Simulation summary

Formula	Symmetry	System	Theory	Remark	Result	measured
Nb3N5	Cmcm	-	SevenNet-l3i5 (machine-learned potential)	-	ΔH<sub>f</sub> -0.81 eV atom⁻¹	-
L10 AuCu	P4/mmm	+1% biaxial strain in the (001) plane, other dimensions held	PET-OMat-S (machine-learned potential)	-	lowest optical-branch frequency at the BZ center (negative for an imaginary mode) 141.3 cm^-1	-
K<sub>3</sub>LiCr<sub>2</sub>O<sub>8</sub>	P-3m1, #164	-	SevenNet-0 (machine-learned potential)	-	lowest optical-branch frequency at the BZ center (negative for an imaginary mode) 34.12 cm^-1	-
SiO2	P6322	-	MACE-MPA-0 (machine-learned potential)	-	ΔH<sub>f</sub> -2.98 eV atom⁻¹	SiO2 (α-quartz, P3121): formation enthalpy = -217.5 kcal/mol (rotating-bomb calorimetry)
Pb<sub>8</sub>Cd<sub>2</sub>S<sub>5</sub>Te<sub>5</sub>	Cm, #8	+2% uniaxial strain along [100]	SevenNet-0 (machine-learned potential)	-	strain-induced change in total energy 1.361 meV/atom; σ<sub>uniaxial</sub> (tensile > 0) 0.741 GPa	-
BaPd<sub>2</sub>PSb	P4mm, #99	+2% biaxial strain in the (001) plane, other dimensions held	DFT-PBE	-	density of states N(E) averaged over approximately E<sub>F</sub> ± 0.2 eV 0.292 states/eV per atom; strain-induced change in total energy 8.358 meV/atom; ⟨σ<sub>∥</sub>⟩ (tension positive) 2.757 GPa	-
Si<sub>6</sub>GeC<sub>5</sub>	P31m, #157	+1.5% uniaxial strain along [11-20]	DFT (r2SCAN)	-	mean atomic volume 11.9 A^3/atom	-
NiAl<sub>3</sub>	I4/mmm, #139	-	SCAN	-	density of states N(E) averaged over approximately E<sub>F</sub> ± 0.2 eV 0.485 states/eV per atom; avg. Fermi velocity v<sub>F</sub> 7.007 10⁵ m/s	-
AlSc<sub>4</sub>InN<sub>6</sub>	C2/m, #12	-	PET-OMAD-S (machine-learned potential)	without LO-TO splitting	highest-frequency Γ mode without LO–TO splitting 634 cm^-1	-
SrSnO<sub>3</sub>	P4/mbm, #127	-	DFT (LDA)	doubtful: it includes the strain energy of another functional's geometry	ΔH<sub>f</sub> -2.65 eV atom⁻¹	-
Zr<sub>2</sub>Ti<sub>2</sub>CrN<sub>5</sub>	Immm, #71	+4.5% uniaxial strain along [100]	WC	-	density of states N(E) averaged over approximately E<sub>F</sub> ± 0.2 eV 0.412 states/eV per atom; spin polarisation of the electronic states near the Fermi level 5.68 %; largest local magnetic moment (spin contribution) 2.399 Bohr magnetons	-
L12 NiAu<sub>3</sub>	Pm-3m, #221	-	DFT-PBEsol	-	polycrystalline longitudinal sound velocity 3.603 km s⁻¹; S-wave velocity of the polycrystalline material 1.337 km s⁻¹; Debye temperature Θ<sub>D</sub> from the average sound velocity 180.7 K	-